Formula; Space group; Case; Functional; Remark; Activation barrier Ea for dissociating gaseous H₂O on the surface with the exchange-correlation functional employed [eV]
rhombohedral PbNb2O6; R3m; (11-20) surface; the study of a molecule's splitting in DFT (r²SCAN, on a path from the gas that only a learned potential relaxed); on (11−20); 0.00
ZrGeO₄ (zirconium orthogermanate); I4₁/a, No. 88; (001) surface; r2SCAN; on (001), with the saddle 0.62 eV below the gas; 0.00
Zr3GeO8; I-42m; (001) surface; r2SCAN; on the second side of (001), with the saddle 0.89 eV below the gas; 0.00